Simulation summary

According to HSE06 on r²SCAN geometries, an H atom (of a hydroxyl; nearest O at 0.979 and 2.11 Å; its O has Zn at 2.00 Å (which has 4 O), Zn at 2.15 Å (4 O), In at 2.18 Å (6 O)) at interstitial H (charge +1; as a hydroxyl; nearest metals Zn at 2.5 Å, Zn at 2.5 Å, In at 2.6 Å, Zn at 2.7 Å and Ga at 3.1 Å) in amorphous form of InGaZnO4 (remark: such values missed their lab check, which had only other elements; a learned potential made the glass; includes a lasting rearrangement of the glass) has a C_Q(²H) of 0.258 MHz and an EFG tensor asymmetry of 0.07.
According to transition-state theory on HSE06-D3(BJ)//r²SCAN+rVV10, the etch step (*O)Si(CH3)3 + HF(g) + NH3(g) → (*O)SiF(CH3)2 + CH4(g) + NH3(g) (HF replacing CH3, with NH3 as the proton's relay) on silylated alpha-cristobalite SiO2 (101) surface, 2.4 O-SiMe3 and 2.4 OH per square nanometer (in-plane supercell area: 1.63 nm2) (remark: r2SCAN+rVV10 missed its lab check on barriers; a higher saddle may lie on the way) has a log10 of the first-order rate constant in s⁻¹ for reaction of the adsorbed reactant at 25 °C of -25.0, a log10 of the first-order rate constant in s⁻¹ for reaction of the adsorbed reactant at 250 °C of -8.8 and a log10 of the first-order rate constant in s⁻¹ for reaction of the adsorbed reactant at 600 °C of -0.2.